Computed values

4H-SiC in P63mc, Cl on C's site next to vanadium (V, which isn't a vacancy) on Si's site, 4H polytype, charge +1, spin 3/2, on the quasi-cubic site of C and the quasi-cubic site of Si, about Cs symmetry by PBEsol on HSE06 geometries => sum of C atomic spin populations 0.43 electrons, sum of Cl atomic spin populations 0.08 electrons, sum of Si atomic spin populations 0.89 electrons, sum of V atomic spin populations 1.60 electrons